Simulation summary

Sr2Ga6Al7Si (P1), far pair; DFT (r2SCAN); shortest distance between the two Si atoms: 4.148 Å
Ta9Pd25Si2 (Cm), close pair; DFT (r2SCAN); shortest distance between the two Si atoms: 3.233 Å
In12Ga3Si2N13 (P1), close pair; DFT (r2SCAN); shortest distance between the two Si atoms: 2.443 Å
Ga2Al10SiAs5Sb6 (Cm), long dopant–dopant distance; DFT (r2SCAN); shortest distance between the two Si atoms: 7.320 Å